In2Sb2TeS3Se2 (space group Pm) by SCAN+rVV10 (remark: doubtful: the cell and its end members may not have kept one structure) → enthalpy of mixing ΔH_mix from the P21/m end members InSbS₂Se and InSbTe₂Se 38.32 meV per atom